Task: estimate the r2SCAN result for interstitial sulfur diffusion in c-BAs (path: the lowest for long-range travel, charge 0) (remark: an unconfirmed saddle; not checked against measurements).
Answer: minimum eigenvalue of ΔP$_{ij}$ = P$_{ij}$(saddle) − ⟨P$_{ij}$(ground state)⟩, averaged over orientations, P being the elastic dipole tensor (positive for expansion) -13.9 eV, intermediate principal value of the saddle-point elastic dipole tensor relative to the orientation-averaged ground state (positive = expansive) 4.5 eV and ΔP$_{max}$, largest principal elastic dipole of the transition state after subtracting the orientation-averaged ground-state dipole (positive for dilatation of the crystal) 16.7 eV

Task: estimate the rev-vdW-DF2 on r²SCAN+rVV10 geometries result for one Xe atom on a free-standing graphene sheet with the six carbons of one ring removed (at the penetration transition state).
Answer: m$_{opp}$,max within the PAW sphere 0.48 μ_B and largest local magnetic moment (magnitude, within the PAW sphere) 0.48 μ_B

Task: estimate the PBEsol result for NaCl-type BaO with 2 Mg substituted for Ba per 16 formula units (solid solution modeled by a single SQS, zero applied stress, Cm space group, a ≤ b ≤ c in pseudocubic notation) (remark: not checked against measurements).
Answer: cell parameter a 5.421 Å, b 5.421 Å, unit cell parameter c 5.460 Å, V/Z 40.10 Å^3 and maximum absolute deviation of the lattice angles α, β, γ from 90° 0.9 degrees

Q: What does HSE06 ΔSCF on r²SCAN+rVV10 geometries give for a C atom (in C4H10N; bonded to 2 H, N and C; one of 2 alike) of reacted SiH2(NEt2)2 (split into C4H12NSi (on Si) and C4H10N (on Si)) on adsorbate-free Si(100) with buckled Si-Si dimers in a p(2×2) arrangement (adsorbate coverage of 0.42 per nm²) (remark: not checked against measurements; other products may be lower)?
A: The core-level C 1s binding-energy shift relative to C bonded to 2 H, N and C in gaseous SiH2(NEt2)2 is -0.74 eV.